Calculated properties

We ran RPBE//rev-vdW-DF2 on Ni5P2 (P6_3cm) (remark: not checked against measurements; has imaginary modes) and found that its formation free energy at 200 °C with harmonic phonons, referenced to solid Ni and black phosphorus is -0.449 eV/atom, its formation free energy at 300 °C with harmonic phonons, referenced to solid Ni and black phosphorus is -0.451 eV/atom and its formation free energy at 400 °C with harmonic phonons, referenced to solid Ni and black phosphorus is -0.454 eV/atom.
We ran harmonic transition-state theory on rev-vdW-DF2 on the reaction NbF3* → NbF2* + F* on Si-terminated NbSi2(10-12) (remark: this method missed its lab check on barriers; the surface itself rearranges; no saddle, as the path falls straight to the products) and found that its log₁₀ of the forward rate constant kf (s⁻¹) at 200 °C is 11.8, its log₁₀ of the forward rate constant kf (s⁻¹) at 300 °C is 11.9, its log₁₀ of the forward rate constant kf (s⁻¹) at 400 °C is 12.0 and its log10 of the reverse rate coefficient in s⁻¹ per surface site at 300 °C, for unit coverages of the reacting species is 10.2.
When the process e⁻ + CHF2CF2CH2F → CHF2CF2CH2⁻ + F (DEA, gas phase, product anion as loosely associated fragments) (parent molecule: 1,1,2,2,3-pentafluoropropane) is calculated with r2SCAN-D4//ωB97X-D3(BJ) (remark: not checked against measurements), the thermochemical threshold Eth(0 K) is 2.60 eV.
We ran HSE06 on an O vacancy with added H near the interface of amorphous HfO2 on amorphous In3GaZn2O8 (1.2 Å into the amorphous In3GaZn2O8 from interface 1) (remark: one site in one model; the passivant doesn't stay bonded at the defect; its depth differs with its charge) and found that its total spin moment in charge state +3 is 0.00 μ_B, its d(H–O), shortest bond of the H atom, q = +3 is 0.985 Å and its IAO charge on the hydrogen atom (q = +3) is 0.38 e.
We ran HSE06 ΔSCF on r2SCAN geometries on P on N's site next to interstitial H in wurtzite GaN (P63mc) (charge -1, atom: Ga with 1 H at 1.63 Å, 3 N at 1.99 to 2.00 Å and 1 P at 2.25 Å, 1.6 Å from the defect) (remark: such values missed their lab check, which had only other elements) and found that its Ga 2p core-level shift relative to the perfect crystal is -1.09 eV.
When Co at the coincidence interface of Rh(111) with Ti-terminated TiN(111) (one solute atom per 1.00 nm², matched at 16:13 surface cells, rotated by 13.9°, TiN strained by -0.4% and -0.4%) is calculated with r2SCAN (remark: not checked against measurements; an idealized interface, with no sites tried inside the TiN; the conductor would break within itself first), the free-surface segregation energy of a solute from a substitutional site in bulk Rh to the Rh fracture surface (negative if bound) is -0.23 eV.
We ran LAK on r2SCAN geometries on a Zn atom (bonded to 3 O; 3.74 Å from the defect) at an O vacancy (charge 0; the missing O was bonded to 1 In, 1 Ga and 1 Zn; nearest metals In at 1.1 Å, Zn at 1.8 Å, Ga at 2.9 Å, Zn at 3.1 Å and Zn at 3.3 Å) in amorphous In-Ga-Zn oxide (In:Ga:Zn = 1:1:4) (remark: such values missed their lab check; a learned potential made the glass) and found that its ⁶⁷Zn NMR quadrupolar coupling parameter C_Q is 54.6 MHz.
When fcc Ir (Fm-3m) (r2SCAN structure) is calculated with HSE06 + Boltzmann transport with a constant mean free path (remark: the same calculation in r2SCAN missed its lab check; the mean Hall coefficient's sign depends on the scattering that is assumed), the weak-field ordinary Hall coefficient at 295 K is -0.141 ×10⁻¹⁰ m³/C.
When Cu(CF3C(O)CC(CF3)O)(hfac) adsorbed on Al-terminated θ-CuAl2(001) (hfac: hexafluoroacetylacetonate) is calculated with rev-vdW-DF2, the longest C–C bond in the adsorbed species is 1.53 Å, the longest C–F bond in the adsorbed species is 1.38 Å and the length of the Cu–C bond in the adsorbed state is 2.02 Å.
We ran B2GP-PLYP-D3(BJ)//ωB97X-D3(BJ) on the gas-phase dissociative ionization e⁻ + AlMe2(iBu) → AlMe(iBu)⁺ + CH3 + 2 e⁻ (remark: not checked against measurements) and found that its thermochemical threshold Eth(0 K) is 9.24 eV.
We ran r2SCAN+rVV10 on the hydroxylated monoclinic HfO2(001) surface bearing 7.6 bridging OH/nm², after 1.9 OH/nm² were substituted by Br (1.05 nm² cell) (remark: from a provisional projection) and found that its baseline mean ICOHP per surviving Hf–O back bond, prior to modification, surface Hf that goes on to bond 1 added Br is -5.16 eV and its mean ICOHP of remaining hafnium–oxygen back bonds after the modification at surface Hf attached to 1 added Br is -4.99 eV.
When BHN(CH3)2(ads) → N(CH3)2(ads) + BH(ads) on Mo(110) is calculated with RPBE//rev-vdW-DF2, the activation energy from the adsorbed reactant is 1.36 eV.
We ran r2SCAN+rVV10 on Fe-doped antipolar orthorhombic Pbca Hf0.5Zr0.5O2 with 18.8% Fe on the cation sites and 4.69% charge-compensating O vacancies on the O sites (stress-free, one quasi-random Hf13Zr13Fe6O61 cell) (remark: not checked against measurements) and found that its pseudocubic short-axis length is 4.996 Å, its median of the three pseudocubic lattice parameters is 5.051 Å and its pseudocubic long-axis length is 5.197 Å.
We ran r2SCAN+rVV10 on a single selenium atom on a suspended single-layer 1H-WS2 membrane with one sulfur atom missing from its upper side (remark: bonds of the sheet break open; the guest pulls one of the sheet's atoms from its place; the atom probably desorbs more easily than it passes) and found that its zero-point correction to the barrier to pass through the sheet from where it lands (from above) is 0.00 eV.
We ran ωB97M-V//ωB97X-D3(BJ) on the gas-phase dissociation RuCpH(CO)2⁻ → RuCpH(CO)⁻ + CO (remark: not checked against measurements; the ion is at best metastable; a dipole-bound anion wouldn't show in this basis) and found that its dissociation energy D_0 is 0.83 eV.
When gaseous AlBr3(NHMe2)⁻ (doublet, anion of: tribromo(dimethylamine)aluminium) is calculated with ωB97X-D3(BJ), the largest Br–Al–N bond angle is 96 degrees.
When H2O(ads) → OH(ads) + H(ads) on Al3Sc(111) with mixed Al/Sc termination is calculated with RPBE//rev-vdW-DF2 (remark: not checked against measurements), the ΔrE for separately adsorbed species is -0.90 eV.
When gaseous HfCp (name: (cyclopentadienyl)hafnium) is calculated with ωB97M-V//ωB97X-D3(BJ) (remark: not checked against measurements; spin-contaminated), the ionization energy without geometry relaxation is 6.02 eV.
When the gas-phase reaction ScEt3 → ScHEt2 + C2H4 is calculated with PBE0-D3(BJ), the magnitude of the imaginary frequency at the transition state is 97 cm-1, the RTS(C-H) for bond breaking is 2.183 Å, the RTS(Sc-C) for bond breaking is 2.493 Å and the r‡(Sc···H), forming is 1.889 Å.
When palladium incorporated on the aluminum sublattice in alpha-Al2O3 (R-3c) (charge +1) is calculated with r2SCAN, the distance between Pd and its 3 nearest O neighbours is 1.98 Å, the stretching force constant between palladium and each of its 3 nearest oxygen atoms is 14.0 eV/Å², the 4th to 6th shortest Pd–O interatomic distance is 1.99 Å and the bond-stretching force constant k between Pd and its 4th through 6th closest O atoms is 12.4 eV/Å².
When β-Ga2O3:Si (C2/m, [Si] = 6.3×10²⁰ cm⁻³, on 1.67% of Ga sites) (periodic array of neutral dopants, site beside 4 O, at the undoped r2SCAN lattice, no spin-orbit coupling) is calculated with LAK on r2SCAN geometries (remark: the same calculation in HSE06 missed its lab check), the calculated shift in bandgap energy from the undoped to the doped crystal (host-like band edges) is -0.006 eV.
When SiMe2(NMe2)2 adsorbed on bare bixbyite In2O3(111) (coverage 0.56 per nm², intact) is calculated with r2SCAN+rVV10 (remark: not checked against measurements), the Ead (negative values indicate attraction to the surface) is -1.86 eV.
We ran collision-limit rate theory on CCSD(T)//ωB97X-D3(BJ) on the gas-phase formation of ScHBr2 and Al(CH3)2Br from ScBr3 and AlH(CH3)2 via ligand exchange (remark: not checked against measurements; no saddle was found, and the real rate may be far lower; the pair may be trapped as a complex) and found that its upper bound on log10 k_HPL at 100 °C (k in cm³/molecule/s) is -16.5, its upper bound on log10 k_HPL at 200 °C (k in cm³/molecule/s) is -14.8, its upper bound on log10 k_HPL at 300 °C (k in cm³/molecule/s) is -13.6 and its upper bound on log10 k_HPL at 400 °C (k in cm³/molecule/s) is -12.8.
We ran HSE06 on an O vacancy near the interface of amorphous Al2O3 on amorphous InGaZnO4 (0.7 Å into the amorphous InGaZnO4 from interface 2, at a site bonded to 1 Al + 1 Ga + 1 In) (remark: one site in one model; shallow levels aren't counted; a lower structure may be missing) and found that its stable charge q between the valence and conduction band edges of a-InGaZnO4 is 2 e.